{"compound": "HfN", "space_group": "Fm-3m", "system": "Br trapped at a vacancy of Hf, Br next to 6 N and 4 Hf", "method": "r2SCAN", "energy quantum of the softest of the three localised bromine vibrations with the host held fixed [meV]": 24, "second-lowest of the three local vibrational mode energies of Br (host atoms fixed) [meV]": 24, "vibrational quantum hν of Br in a rigid host (stiffest of three modes) [meV]": 29}